gaseous TaHCl4⁺, doublet, cation of: tetrachlorohydridotantalum by ωB97X-D3(BJ) → r(Ta-H) 2.343 Å, minimum Ta–Cl distance between central atom and ligand 2.206 Å, maximum Ta–Cl distance (central atom to ligand) 2.213 Å, θ_min(Cl–Ta–Cl) 105 deg, maximum bond angle θ(Cl-Ta-Cl) 113 deg, narrowest Cl–Ta–H angle 74 deg